Simulation summary

Al₇NiRh₂Ru₄ (space group C2/m), P = 9 GPa by r²SCAN => theoretical band-gap energy 0.00 eV
Pb₃SeTe₂ (space group P3̄m1) by evGW0@r2SCAN => theoretical band-gap energy 1.08 eV
TaZrHfS₆ (space group P3m1), P = 1 GPa by TASK => theoretical band-gap energy 0.00 eV
Ga6AsSb5 (space group C222) by HSE => theoretical band-gap energy 0.72 eV
HfS₃ (hafnium trisulfide) (space group P2₁/m), -1.5% strain applied along the [100] axis by GLLB-SC => theoretical band-gap energy 2.00 eV [expt.: unstrained HfS3 (ZrSe3 type, P21/m): optical gap 2.8 eV (optical absorption)]
C₁₀H₉BrClNO₂ (space group P2₁), P = 8 GPa by HSE06+D3 => theoretical band-gap energy 4.56 eV
BaAgP (space group P63/mmc) by optPBE-vdW => theoretical band-gap energy 0.32 eV
HfAg₃F₇ (space group Cm) by LDA => theoretical band-gap energy 1.33 eV